{"formula": "In2O3 (Ia-3) doped with molybdenum to 9.5×10²⁰ cm⁻³ (3.12% of the indium sites)", "case": "periodic supercell, dopant charge state q = 0, site next to 6 O, undoped r2SCAN cell parameters, site point group -3, SOC not included", "xc": "TASK on r2SCAN geometries", "remark": "not checked against measurements; another form is close in energy, and other methods may prefer it", "valence-band shift ΔE_v relative to the undoped crystal, aligned at the host cores [eV]": -0.024, "unfolded spectral weight of the valence band maximum [%]": 92, "Mo character at the top of the valence band [%]": 0.2, "valence band edge spin splitting (minority minus majority) [eV]": 0.009, "dopant-induced CB edge shift (host-core reference) [eV]": 0.099, "remaining spectral weight at the bottom of the conduction band [%]": 87}
{"formula": "initially adsorbate-free Al(111) slab with F added at an areal density of 21.8 nm⁻²", "case": "recoil ejection of F from the surface, T = 0 K, cell area A = 0.83 nm², outward recoil ⊥ surface, outermost F bound to 2 substrate Al atoms", "xc": "RPBE on r2SCAN geometries", "remark": "the same calculation in r2SCAN missed its lab check on differences between elements' cohesive energies", "frozen-geometry removal energy E_rem of neutral F [eV]": 7.31}
{"formula": "amorphous InZnO_x (In/Zn = 1/2)", "case": "O atom (neighbours Zn at 1.96 Å (which has 4 O), In at 2.15 Å (5 O), In at 2.15 Å (4 O), Zn at 2.21 Å (5 O); 2.2 Å from the defect) at an O vacancy (charge +2; the missing O was bonded to 1 In and 3 Zn; nearest metals Zn at 2.0 Å, Zn at 2.1 Å, Zn at 2.5 Å, In at 2.8 Å and In at 2.9 Å)", "xc": "r2SCAN with half a core hole", "remark": "such values missed their lab check; a learned potential made the glass; includes a lasting rearrangement of the glass", "O K-edge absorption onset shift relative to the same atom without the defect [eV]": 0.26, "O K-edge absorption centroid shift relative to the same atom without the defect [eV]": -0.13}
{"formula": "gaseous MoO2F2", "case": "name: difluorodioxomolybdenum", "xc": "binary-encounter-Bethe (BEB) theory on G0W0 levels//ωB97X-D3(BJ)", "remark": "not checked against measurements", "electron-impact total ionization cross section (TICS) at 200 eV [Å²]": 8.20, "electron-impact total ionization cross section (TICS) at 500 eV [Å²]": 5.34, "electron-impact total ionization cross section (TICS) at 1000 eV [Å²]": 3.38}